We ran a mean-field microkinetic model on rev-vdW-DF2 (worse than guessing on published processes) on thermal ALD of Ru on Ru(0001) from Ru(CH2CHCHCH2)(PhEt), then N2H4 (doses: 10 Pa for 2 s then 100 Pa for 10 s, with 5 s purges, PhEt: ethylbenzene) (remark: this model missed its lab check; the precursor already loosens a ligand as it lands; the model has no sink for the precursor's carbon, so any that stays limits growth; self-limited growth) and found that its net number of Ru atoms deposited per unit area per cycle at 400 °C is 2.1 atoms/nm².